Task: estimate the r2SCAN+D3(BJ) result for CuC5N3H4S in P21, #4 (at 6 GPa).
Answer: lattice constant a 3.411 Å, lattice constant b 10.15 Å, lattice constant c 7.740 Å, density 2.567 g/cm³, mean distance to the nearest neighbour 1.222 Å and shortest distance from S to its first shell of neighbours 1.621 Å

Q: What does PBEsol give for CHfSiTi in R3m, #160?
A: The density is 7.888 g/cm³, the mean distance to the nearest neighbour is 2.297 Å, the lattice constant a is 3.142 Å, the lattice constant c is 19.68 Å and the mean distance from the Si site to its 6 nearest neighbours is 2.753 Å.

Q: What does LDA give for F2HfO in P4/mmm, #123 (at 3 GPa)?
A: The volume is 15.9 Å³ per atom.

Q: What does PET-OMAD-S+D3(BJ) (machine-learned potential) give for Ga3PAsSb in Imm2?
A: The shear modulus (Hill average) is 35.27 GPa, the Young's modulus (Hill average) is 90.19 GPa, the Poisson's ratio (Hill average) is 0.278, the Vickers hardness (empirical estimate) is 5.326 GPa, the longitudinal speed of sound in a polycrystal is 4.657 km/s and the transverse speed of sound in a polycrystal is 2.581 km/s.